DFT results

Task: estimate the PBEsol result for trigonal Ti3Mo3C2N4 (P-3m1).
Answer: E_f -0.71 eV/atom

Task: estimate the r2SCAN result for monoclinic Cu3Al4 (C2/m) (remark: doubtful: it includes the strain energy of another functional's geometry).
Answer: E_f -0.10 eV/atom

Task: estimate the PET-OMat-S (machine-learned potential) result for hexagonal Co2PtNiAs2 (P-62m).
Answer: E_f -0.06 eV/atom

Task: estimate the PBE+U result for monoclinic NaLa2VO6 (C2/m).
Answer: E_f -3.18 eV/atom

Q: What does PET-OMat-S (machine-learned potential) give for hexagonal VN (P63mc)?
A: The E_f is -0.85 eV/atom.
Measurements on VN (B1, Fm-3m) find a formation enthalpy of -217.3 kJ/mol.

Task: estimate the LDA result for hexagonal ordered Si0.5Ge0.5 (P63/mmc) (remark: doubtful: it includes the strain energy of another functional's geometry).
Answer: E_f 0.29 eV/atom

Q: What does PBE give for tetragonal Li2MgI4 (P-42m)?
A: The E_f is -1.26 eV/atom.

Q: What does PBEsol give for Hf2MoCN2 (P3m1)?
A: The E_f is -1.25 eV/atom.

Q: What does SevenNet-0 (machine-learned potential) give for NaBO2 (P21/c)?
A: The E_f is -2.28 eV/atom.
As measured, NaBO2 (R-3c) has a formation enthalpy of -977 kJ/mol (298 K).

Task: estimate the PBE result for tetragonal ordered Mg0.5Zn0.5O (P-4m2).
Answer: E_f -2.01 eV/atom

Q: What does PBEsol give for AlSbP2Cl2 (P2/m)?
A: The E_f is -0.33 eV/atom.

Q: What does MACE-MPA-0+D3(BJ) (machine-learned potential) give for rhombohedral LaGaAl2O6 (R3)?
A: The E_f is -2.97 eV/atom.